{"formula": "clean W(110)", "case": "surface W atom (bonded to 10 W, and to N of the adsorbate; level with the adsorbate-free surface's top heavy atom) beside reacted trisilylamine (split into H8NSi3 (on W) and H (on W)), areal coverage of 0.88 per square nanometer", "xc": "RPBE ΔSCF on r2SCAN+rVV10 geometries", "remark": "its lab check passed, but had no case like this; other products may be lower", "tungsten 4f7/2 electron binding energy below the Fermi level after calibration against a single experimental peak [eV]": 31.31, "W 4f7/2 relative binding energy (substrate line set to zero) [eV]": -0.08}
{"formula": "W(110)/m-HfO2(010)/W(110) stack with 5.6 extra O atoms per nm²", "case": "W atom (bonded to 1 O at 2.05 Å and 10 W at 2.64 to 3.14 Å; in the electrode's outer plane) in a stack", "xc": "LAK ΔSCF on r2SCAN geometries", "remark": "atoms' shifts narrowly missed their lab check; one small model of the interface", "W 4f7/2 CEBE (zero at EF, scale calibrated to one measured line) [eV]": 30.99, "W 4f chemical shift from the mean binding energy in the electrode interior [eV]": -0.16}